Q: What does r²SCAN+rVV10 give for CsYbP (P4/nmm)?
A: The enthalpy of formation is -1.00 eV/atom.

Q: What does HSE06 give for orthorhombic AgBaScTe3 (Cmcm)?
A: The calculated minimum direct energy gap is 1.37 eV.

Q: What does r²SCAN give for wurtz-stannite Ag2CdS4Sn?
A: The atomic volume is 24.6 Å^3/atom.

Q: What does VASP (PBE) give for SV⁰ in 3C-SiC with cap C and side Ge and back Sn at (−0.5, −1, +2)% strain?
A: The D value is 1773 MHz, the E is 299 MHz, the a_iso(¹³C) at C1 is 64.6 MHz and the b(¹³C) at C1 is 14.0 MHz.

Task: estimate the r²SCAN+rVV10 result for a cubic BaIrP(210) slab (P213).
Answer: work function Φ 3.06 eV

Task: estimate the r²SCAN result for a tetragonal Ir2Si2Th(001) slab (I4/mmm).
Answer: surface energy per unit area 1.75 J/m2

Q: What does r²SCAN give for C15 Co2Zr (Fd-3m)?
A: The mass per unit volume is 8.29 g/cm3, the energy above the convex hull of competing phases is 34 meV per atom, the cohesion energy is 5.26 eV/atom and the electronic DOS g(EF) is 0.63 per eV per atom.
In the lab, it shows a density of 8.46 g/cm³.

Q: What does r²SCAN give for half-Heusler HoNiSb?
A: The enthalpy of formation is -1.01 eV/atom.

Task: estimate the r²SCAN+rVV10 result for Na3ScBr6 (R3).
Answer: mass per unit volume 3.48 g/cm3, energy above the convex hull of competing phases 18 meV per atom and cohesion energy 3.49 eV/atom

Q: What does r²SCAN give for trigonal Cu8Ir (P-31m)?
A: The enthalpy of formation is 0.04 eV/atom.

Task: estimate the r²SCAN result for monoclinic C3Ti2W (C2/m).
Answer: atomic volume 10.1 Å^3/atom

Task: estimate the DFT code (PBEsol) result for Si: the Si(001) surface with 1 C, 2 Ge and 1 H added, structure 4e5bd5.
Answer: energy referenced to the starting point -0.29 eV